Calculated properties

Task: estimate the HSE06 result for a neutral V vacancy (next to 2 Ni and 6 V) in V7Ni (space group Im-3m) (32-atom cell).
Answer: density of states within about 0.4 eV of the Fermi level 0.878 states/eV per atom

Q: What does r2SCAN give for a (100) thin film of LaIrSn3 (film thickness ~10 Å, plane indexed on the ordered lattice, Al replacing the outermost Sn atoms)?
A: The density of states within about 0.2 eV of the Fermi level is 0.502 states/eV per atom.

Q: What does r2SCAN give for In substituting for Ag (site 1 of 3) in SrMg2Ag9 (space group C2/m) (1 in 27)?
A: The density of states within about 0.4 eV of the Fermi level is 0.343 states/eV per atom.

Q: What does HSE06 give for an ultrathin sheet of PtSn2V2Se10 (space group Cm) (2L) (remark: not the ground state)?
A: The magnetic moment is 0.17 μB per atom.

Task: estimate the r2SCAN result for an ultrathin sheet of TlNbOBr4 (space group C2) (2L).
Answer: ionization energy 6.85 eV

Task: estimate the PET-OMat-S+D3(BJ) (machine-learned potential) result for As substituting for S (site 3 of 3) in SrAg2GeS3Se (space group P1) (1 in 12).
Answer: substitution energy 1.66 eV

Q: What does r2SCAN+rVV10 give for V_In⁰ (site 1 of 3) in In3Ga4AsSb6 (space group Cm) (supercell size: 42 atoms, reference: pure elements) (remark: doubtful: it includes the strain energy of another functional's geometry)?
A: The formation energy is 2.06 eV.

Task: estimate the HISS result for an ultrathin sheet of Hf2SeTe3 (space group Pm) (3L) (remark: doubtful).
Answer: calculated smallest direct gap 0.420 eV

Q: What does r2SCAN+D3(BJ) give for the (010) facet of BaIr2Sn2 (space group Fddd) (film thickness 11.5 Å)?
A: The work function is 3.72 eV.

Q: What does PBEsol give for Li2CdSiTe2Se2 (space group C2)?
A: The static dielectric constant is 9.6.

Task: estimate the PBEsol result for Ga substituting for Si in LiNi2Si (space group Fm-3m) (1 in 8).
Answer: substitution energy 0.80 eV

Q: What does HSE06 give for Ba2FeNbO6 (space group P4/mmm) (remark: not the ground state)?
A: The density of states within about 0.4 eV of the Fermi level is 0.019 states/eV per atom and the largest spin moment on one atom is 4.160 μB.